Simulation summary

rVV10 predicts that CH4N2O (P-42_1m) (under 3 GPa) has an orientationally averaged effective hole mass (harmonic average) of 4.343 m0.
optB88-vdW gives C5H11NO2 (P21/c) (remark: doubtful) an orientationally averaged effective hole mass (harmonic average) of 5.185 m0.
HLE17 gives Zn3SnS2Se2 (Cmm2) an orientationally averaged effective hole mass (harmonic average) of 0.907 m0.
vdW-DF gives TiHf2GeO8 (Cmmm) an orientationally averaged effective hole mass (harmonic average) of 1.903 m0.
PBEsol gives Cu2ZnGeS2Se2 (P1) (remark: doubtful: the gap is so narrow that the bands may be inverted) an orientationally averaged effective hole mass (harmonic average) of 0.187 m0.
rev-vdW-DF2 predicts that 1T-tin diselenide (P-3m1) (biaxially strained by +0.75% in the (10-10) plane) (remark: doubtful: the gap is so narrow that the bands may be inverted) has an orientationally averaged effective hole mass (harmonic average) of 0.629 m0.
PBEsol gives Be4ZnS2Se3 (I-4m2) an orientationally averaged effective hole mass (harmonic average) of 0.398 m0.
r²SCAN+rVV10 gives C18H12Cl4 (P-1) (remark: doubtful) an orientationally averaged effective hole mass (harmonic average) of 0.679 m0.
LDA gives CaCdOS (P63mc) (+1% uniaxial strain along [0001]) an orientationally averaged effective hole mass (harmonic average) of 0.488 m0.
rev-vdW-DF2 gives CO2-III (Cmce) (-1.2% uniaxial strain along [100]) an orientationally averaged effective hole mass (harmonic average) of 2.849 m0, an E_strained − E_unstrained of 0.249 meV per atom and a σ_uniaxial (tensile > 0) of -0.165 GPa.
r²SCAN gives TaK2SBr5 (I4mm) (remark: doubtful) an orientationally averaged effective hole mass (harmonic average) of 1.207 m0.
HLE17 predicts that Zn5BeS5Se (P3m1) has an orientationally averaged effective hole mass (harmonic average) of 0.550 m0.
EV93 gives AgLa2LiO2Te2 (P-4m2) an orientationally averaged effective hole mass (harmonic average) of 0.478 m0.
MS2 predicts that SnTl2SeTe (P2_1/m) has an orientationally averaged effective hole mass (harmonic average) of 0.148 m0 and a median optical excitation energy of 2.225 eV.
rev-vdW-DF2 gives Ga2STe2 (C2/m) (+1.2% shear strain between [001] and [010]) an orientationally averaged effective hole mass (harmonic average) of 0.352 m0, an E_strained − E_unstrained of 0.104 meV per atom and a shear stress component of 0.088 GPa.
r²SCAN predicts that BaAl2Ga2O7 (barium aluminum gallium oxide) (P6_3/m) (under 4.5 GPa) has an orientationally averaged effective hole mass (harmonic average) of 2.203 m0, a Voigt–Reuss–Hill shear modulus of 83.12 GPa, a polycrystalline Young's modulus (Hill) of 215.9 GPa, a C11 of 286.7 GPa and a C12 of 143.4 GPa.
HLE17 predicts that In7NP6 (I-4m2) has an orientationally averaged effective hole mass (harmonic average) of 0.152 m0.
r²SCAN predicts that Ca4Sr2SeTe5 (C2/m) (uniaxially strained by +2% along [010], zero transverse strain) has an orientationally averaged effective hole mass (harmonic average) of 0.392 m0, an E_strained − E_unstrained of 2.744 meV per atom and a σ_uniaxial (tensile > 0) of 1.364 GPa.
r²SCAN+rVV10 gives AgZn2AlTe4 (I-42m) an orientationally averaged effective hole mass (harmonic average) of 0.291 m0.
PBEsol predicts that pyrochlore Bi2Sn2O7 (Fd-3m) (-1% biaxial strain in the (110) plane) (remark: doubtful) has an orientationally averaged effective hole mass (harmonic average) of 2.900 m0.
r²SCAN+D3(BJ) gives C11H13ClN2O (P-1) (uniaxially strained by +1.5% along [100], zero transverse strain) (remark: doubtful) an orientationally averaged effective hole mass (harmonic average) of 5.548 m0.
PBEsol predicts that HfSn3O8 (hafnium tin oxide) (P2) (under 3 GPa) (remark: doubtful) has an orientationally averaged effective hole mass (harmonic average) of 2.393 m0.
rVV10 predicts that C22H12S2 (P2_1) has an orientationally averaged effective hole mass (harmonic average) of 2.024 m0.
vdW-DF-cx predicts that tetragonal lead(II) oxide (+4.5% [100]/[001] shear strain) has an orientationally averaged effective hole mass (harmonic average) of 3.778 m0, an E_strained − E_unstrained of 2.230 meV per atom and a shear stress component of 0.759 GPa.
PBEsol predicts that CsKNaP (cesium potassium sodium phosphide) (P-3m1) (remark: doubtful) has an orientationally averaged effective hole mass (harmonic average) of 1.170 m0.
LDA gives CdAlPTe (R3m) an orientationally averaged effective hole mass (harmonic average) of 0.163 m0.
r²SCAN predicts that PbGeSi4N8 (I-4) has an orientationally averaged effective hole mass (harmonic average) of 1.470 m0, a Voigt–Reuss–Hill shear modulus of 114.6 GPa, a polycrystalline Young's modulus (Hill) of 294.1 GPa, a C11 of 338.6 GPa and a C12 of 173.9 GPa.
PBEsol predicts that AuInS2 (gold indium sulfide) (P4_2/m) (biaxially strained by +1% in the (001) plane) (remark: doubtful: it relaxed to a cell whose proportions differ from the given one's by over 8%) has an orientationally averaged effective hole mass (harmonic average) of 0.995 m0, an E_strained − E_unstrained of 0.084 meV per atom and an avg. in-plane stress (+ = tension) of 0.097 GPa.
PBEsol gives RbSeO2F (P2_1/m) (remark: doubtful) an orientationally averaged effective hole mass (harmonic average) of 3.648 m0.
r²SCAN gives Zn3Cd3S2Se4 (Cm) an orientationally averaged effective hole mass (harmonic average) of 0.357 m0.
AM05 gives delafossite CuGaO2 (R-3m) (-0.75% uniaxial strain along [11-20]) (remark: doubtful) an orientationally averaged effective hole mass (harmonic average) of 1.061 m0.
r²SCAN predicts that Ca2Cs2H2Cl3F (Cmme) (remark: doubtful) has an orientationally averaged effective hole mass (harmonic average) of 3.146 m0.